mBEEF gives CrP2 (P63/mmc) a mean electron effective mass of 0.73 electron masses.

PET-MAD-S 1.6 (machine-learned potential) gives trigonal Ca3Mg6BiSb2As3 (No. 157) a lowest optical phonon at the zone centre (negative if imaginary) of 74.59 cm⁻¹.